orthorhombic Ni₂CuSn [Pmmn] by DFT-HSE06 -> mean density of states in a window of roughly ±0.2 eV centred on E_F 0.318 states/eV per atom
Ta3Ni4 [I4/mmm], +1.6% biaxial strain in the (110) plane, other dimensions held by DFT-r2SCAN -> mean density of states in a window of roughly ±0.2 eV centred on E_F 0.469 states/eV per atom, strain energy 11.44 meV per atom, mean in-plane stress (negative in compression) 7.995 GPa
BiAs3Se6 [P21/m], -1.5% biaxial strain in the (001) plane by DFT-HSE06 -> cell parameter a 11.56 angstrom, unit cell dimension b 3.773 angstrom, c lattice constant 12.82 angstrom, D_calc 5.586 g/cm^3, average distance from each atom to its closest neighbor 2.507 angstrom, minimum first-shell coordination distance d_min of Bi 2.742 angstrom
Sc2CI2 [R-3m], started as R-3m by SevenNet-l3i5+D3(BJ) (machine-learned potential) -> volume per atom 22 Å^3/atom